Calculated properties

[r2SCAN on r2SCAN+rVV10 geometries] hydroxylated m-ZrO2(-111) at a bridging OH coverage of 4.5 nm⁻², surface Zr atom (bonded to 7 O and H, and to Si of the adsorbate; 1.2 Å below the adsorbate-free surface's top heavy atom) beside reacted SiH2I2 (split into SiH2 (on O and Zr), I (on Zr) and I (with no bond to the surface)), θ = 0.75 nm⁻² (remark: other products may be lower): Q_Bader of Zr (ground state) = 2.64 e
[r2SCAN meta-GGA] HfZrO4 (space group Pc, no. 7), H(i)-Si(Hf) complex, defect with net charge -1 in the polar orthorhombic polymorph, (001) planes occupied alternately by hafnium and zirconium: net atomic charge from Bader analysis for one Zr atom 3.4 Å from the center of the defect = 2.68 e, net atomic charge from Bader analysis for one Zr atom 3.5 Å from the center of the defect = 2.66 e, net atomic charge from Bader analysis for one Hf atom 3.6 Å from the center of the defect = 2.65 e, net atomic charge from Bader analysis for one O atom 3.6 Å from the center of the defect = -1.32 e, net atomic charge from Bader analysis for one Zr atom 3.8 Å from the center of the defect = 2.67 e, net atomic charge from Bader analysis for one Hf atom 3.8 Å from the center of the defect = 2.65 e